Simulation summary

1. RhTa5O10F8 [P-1]: r2SCAN+rVV10 volume per atom 14 Å^3/atom
2. MgSi4C4 [No. 166]: r2SCAN meta-GGA modulus of elasticity in shear 165 GPa, Young's modulus E 384 GPa
3. Ba2OTe [No. 129]: Meep, on r2SCAN+rVV10 with the gap of HSE06 extinction ratio of the wire grid at 193 nm 29.5 dB, pass-axis transmittance of the wire grid at 193 nm 27 %
4. BeGaAsTe [Pmn21]: r2SCAN+rVV10 wavenumber of the lowest optical phonon at the Γ point 77 cm-1, highest Γ-point phonon frequency including LO–TO splitting 542 cm-1, largest eigenvalue of the static dielectric tensor 10.8